Compound	Case	Functional	Remark	Result
Si(100)-2×1:H, with a single H on every dimer atom	H2 adsorbed on a full inhibitor layer of butylphosphonic acid (bound by BuPO3H2 + H* → PC4H10O3* + H2; 5.1 per nm²), 1.18 nm² cell	HSE06-D3(BJ)//r²SCAN+rVV10	r2SCAN+rVV10 missed its lab check on layers' densities and losses	ΔE_ads for the molecularly adsorbed state (negative = stable) -0.07 eV
amorphous MoO3 with 4.1 OH/nm² (model of the native oxide on Mo)	reaction O-H* + RuCp2 → O-Ru(C5H5)* + CpH (RuCp2 = bis(cyclopentadienyl)ruthenium), 1.46 nm² cell, gas at 10 Pa	transition-state theory on HSE06-D3(BJ)//r²SCAN+rVV10	r2SCAN+rVV10 missed its lab check on sticking probabilities; a structure isn't fully relaxed; an electron probably moves on adsorption; an upper limit; from a constrained structure, not a true saddle; its electronic state is in doubt; one patch of a glass that a learned potential made; the adsorbed molecule is an ion; with estimated vibrations	lg(r_net / s⁻¹) per site, competing pathways excluded, T = 150 °C -24.8; lg(r_net / s⁻¹) per site, competing pathways excluded, T = 250 °C -18.0; lg(r_net / s⁻¹) per site, competing pathways excluded, T = 350 °C -14.7; lg(r_net / s⁻¹) per site, competing pathways excluded, T = 450 °C -12.7
AlN(0001), with NH2 on three in four of the top Al atoms and NH3 on the rest, carrying the product of Ru(chd)(CO)3 → Ru(chd)(CO)2* + CO	reaction Ru(chd)(CO)2* + H2 → RuH(CO)2(chd·H)*, 1.00 nm² cell, gas at 10 Pa	transition-state theory on HSE06-D3(BJ)//r²SCAN+rVV10	not checked against measurements; the polar slab has an unscreened field; the surface rearranged as it relaxed	log10[k(250 °C)/s⁻¹] for the adsorbed precursor state reacting 8.8
clean TiN (100) facet	bis(ethylcyclopentadienyl)ruthenium adsorbed on a full inhibitor layer of octylphosphonic acid (bound by OctPO3H2 → PC8H18O3* + ½ H2; 5.0 per nm²), 1.78 nm² cell	r²SCAN+rVV10	not checked against measurements; its electronic state is in doubt	ΔE_ads for the molecularly adsorbed state (negative = stable) -0.62 eV
bare copper(111)	reaction Mo(PhEt)2 → MoC8H10* + C8H10* (Mo(PhEt)2 = bis(ethylbenzene)molybdenum), 1.48 nm² cell, gas at 10 Pa	transition-state theory on r²SCAN+rVV10	this method missed its lab check on sticking probabilities; a by-product's leaving isn't counted; a structure isn't fully relaxed; crowded by its periodic images; the adsorbed molecule is an ion; the path was followed in a higher electronic state; the product can fall back, so it assumes a further step that takes 1 s; the saddle may be that of another motion; with estimated vibrations	lg(r_net / s⁻¹) per site, competing pathways excluded, T = 150 °C -3.8; lg(r_net / s⁻¹) per site, competing pathways excluded, T = 250 °C -0.6; lg(r_net / s⁻¹) per site, competing pathways excluded, T = 350 °C -0.1; lg(r_net / s⁻¹) per site, competing pathways excluded, T = 450 °C -1.6
amorphous SiO2 with 4.1 OH per nm²	reaction O-H* + Ru(EtCp)2 → O-Ru(EtCp)* + EtCpH (Ru(EtCp)2 = bis(ethylcyclopentadienyl)ruthenium) at a full inhibitor layer of benzoic acid (bound by PhCOOH + OH* → C7H5O2* + H2O; 3.4 per nm²), less one molecule per cell,, 1.45 nm² cell, gas at 10 Pa	transition-state theory on optB88-vdW//r²SCAN+rVV10	not checked against measurements; one patch of a glass that a learned potential made; the slab has a lower form; with estimated vibrations	Arrhenius Ea of the reaction from the adsorbed state at 250 °C 3.73 eV; log10[k(250 °C)/s⁻¹] for the adsorbed precursor state reacting -24.9; log10 of the back-reaction rate constant in s⁻¹ at 250 °C 6.7; log10 of the reaction probability at 250 °C -28.8
hydroxylated monoclinic ZrO2(-111), with 4.5 bridging OH per nm², carrying the product of O-H* + Mo(NMe2)4 → O-Mo(NMe2)3* + HNMe2	reaction Mo(NMe2)3* + H2 → MoH(NMe2)2* + HNMe2 (with further changes of bonds), 1.33 nm² cell, gas at 10 Pa	transition-state theory on optB88-vdW//r²SCAN+rVV10	not checked against measurements; a barrierless path may exist; a bond of the adsorbed molecule is much longer than in the gas; includes a rearrangement of the surface; the precursor's own reaction is doubtful	Arrhenius Ea of the reaction from the adsorbed state at 250 °C 0.99 eV; log10[k(250 °C)/s⁻¹] for the adsorbed precursor state reacting 3.6
bare Mo(110)	reaction MoCl5 → MoCl4* + Cl* at a full inhibitor layer of octylphosphonic acid (bound by OctPO3H2 → PC8H18O3* + ½ H2; 5.9 per nm²), 1.54 nm² cell, gas at 10 Pa	transition-state theory on optB88-vdW//r²SCAN+rVV10	not checked against measurements; from a constrained structure, not a true saddle; the adsorbed precursor is ionized, so this holds only at about one per cell; with estimated vibrations	log10[k(400 °C)/s⁻¹] for the adsorbed precursor state reacting -52.8
amorphous WO3 surface bearing 4.1 OH groups per square nanometer, a model of the native oxide on W metal	reaction O-H* + MoO2Cl2 → O-MoO2Cl* + HCl at a full inhibitor layer of trimethoxy(propyl)silane (bound by Si(nPr)(OMe)3 + H* → SiC5H13O2* + CH4O; 2.0 per nm²), less one molecule per cell,, 1.46 nm² cell, gas at 10 Pa	transition-state theory on optB88-vdW//r²SCAN+rVV10	not checked against measurements; from a constrained structure, not a true saddle; one patch of a glass that a learned potential made; with estimated vibrations	Arrhenius Ea of the reaction from the adsorbed state at 400 °C 0.43 eV; log10[k(400 °C)/s⁻¹] for the adsorbed precursor state reacting 10.0; log10 of the back-reaction rate constant in s⁻¹ at 400 °C 11.6; log10 of the reaction probability at 400 °C -1.3
amorphous HfO2 with 6.7 OH/nm²	reaction [C6H6N]* + LaCp3 → C5H5* + [C6H6N]La(C5H5)2 (LaCp3 = tris(cyclopentadienyl)lanthanum) at a full inhibitor layer of aniline (bound by aniline + OH* → C6H6N* + H2O; 4.2 per nm²), 1.19 nm² cell, gas at 10 Pa	transition-state theory on optB88-vdW//r²SCAN+rVV10	not checked against measurements; one patch of a glass that a learned potential made; with estimated vibrations	kB T² d ln k_des/dT for the gaseous product at 250 °C 1.69 eV; log10 k in s⁻¹ for the product desorption step at 250 °C 3.3
clean a-Al2O3 surface	tricarbonyl(2,3-dimethylbutadiene)ruthenium adsorbed, 1.11 nm² cell	transition-state theory on rev-vdW-DF2//r²SCAN+rVV10	this method missed its lab check on desorption; one patch of a glass that a learned potential made	molecular desorption activation energy from the local Arrhenius slope at 250 °C 0.95 eV; log10 of the rate constant for non-dissociative desorption in s⁻¹ at 150 °C 8.1; log10 of the rate constant for non-dissociative desorption in s⁻¹ at 250 °C 10.3; log10 of the rate constant for non-dissociative desorption in s⁻¹ at 350 °C 11.7; log10 of the rate constant for non-dissociative desorption in s⁻¹ at 450 °C 12.7
distorted cubic TaN(100), bare	reaction Hf(NEtMe)4 → Hf(NEtMe)3* + NEtMe* (Hf(NEtMe)4 = tetrakis(ethylmethylamido)hafnium), 1.54 nm² cell	r²SCAN+rVV10	not checked against measurements; a structure isn't fully relaxed; the ideal slab's distortion is peculiar to this cell	reaction energy with the products still adsorbed, referenced to the separated reactants -4.25 eV
β-Si3N4(0001) slab with coverages of 6.0 nm⁻² for Si-H and 6.0 nm⁻² for NH	reaction Si-H* + MoF6 → Si-F* + MoHF5, 1.50 nm² cell, gas at 10 Pa	transition-state theory on r²SCAN+rVV10	this method missed its lab check on sticking probabilities; includes a rearrangement of the surface; the adsorbed molecule has a nearly broken bond	Arrhenius Ea of the reaction from the adsorbed state at 250 °C 2.10 eV; log10(ν / s⁻¹) of the reaction out of the adsorbed state at 250 °C 11.4; log10[k(250 °C)/s⁻¹] for the adsorbed precursor state reacting -8.9
amorphous TiO2 with 4.1 OH per nm², carrying the product of O-H* + Ru(chd)(CO)3 → O-Ru(CO)3(chd·H)*	reaction Ru(CO)3(chd·H)* + H2 → RuH(CO)3* + chd·H2, 1.46 nm² cell, gas at 10 Pa	transition-state theory on r²SCAN+rVV10	not checked against measurements; one patch of a glass that a learned potential made	Arrhenius Ea of the reaction from the adsorbed state at 250 °C 1.05 eV; log10(ν / s⁻¹) of the reaction out of the adsorbed state at 250 °C 12.2; log10[k(250 °C)/s⁻¹] for the adsorbed precursor state reacting 2.1; log10 of the back-reaction rate constant in s⁻¹ at 250 °C 5.9; kB T² d ln k_des/dT for the gaseous product at 250 °C 0.74 eV; log10 of the prefactor of desorption of the gaseous product in s⁻¹ at 250 °C 16.8
bare tungsten(110)	reaction Mo(NMe2)4 → Mo(NMe2)3* + NMe2* (Mo(NMe2)4 = tetrakis(dimethylamido)molybdenum) at a full inhibitor layer of aniline (bound by aniline → C6H6N* + ½ H2; 2.7 per nm²), less one molecule per cell,, 1.48 nm² cell	optB88-vdW//r²SCAN+rVV10	not checked against measurements	reaction energy with the products still adsorbed, referenced to the separated reactants -0.36 eV
GaN(0001), with OH on three in four of the top Ga atoms and H2O on the rest	reaction O-H* + MoF6 → O-MoF5* + HF, 1.05 nm² cell, gas at 10 Pa	transition-state theory on HSE06-D3(BJ)//r²SCAN+rVV10	r2SCAN+rVV10 missed its lab check on sticking probabilities; a higher saddle may lie on the way; includes a surface proton's move; the polar slab has an unscreened field; the slab has a lower form	lg(r_net / s⁻¹) per site, competing pathways excluded, T = 150 °C 4.2; lg(r_net / s⁻¹) per site, competing pathways excluded, T = 250 °C 4.2; lg(r_net / s⁻¹) per site, competing pathways excluded, T = 350 °C 4.2; lg(r_net / s⁻¹) per site, competing pathways excluded, T = 450 °C 4.1